c-boron nitride, complex of a magnesium atom occupying a boron lattice site and a silicon atom occupying a boron lattice site, charge +1, spin 1/2, about Cs symmetry, nucleus: B with 4 N at 1.54 to 1.56 Å, 1.54 Å from the atom with the most spin / DD-PBE0 on HSE06 geometries / isotropic component of the boron-11 hyperfine interaction -18.1 MHz / ¹¹B anisotropic hyperfine constant b (A∥ = a + 2b) 1.60 MHz / C$_{Q}$(¹¹B) 0.47 MHz / Voronoi atomic spin population ρ -0.005 electrons